First-principles data

Formula & Symmetry & Theory & Remark & Energy of mixing from SnO2 and GeO2 in the Pa-3 structure [meV/atom] \\
\hline
rhombohedral ordered Sn0.25Ge0.75O2 & R-3 & r2SCAN & doubtful: the cell and its end members may not have kept one structure & -13.96 \\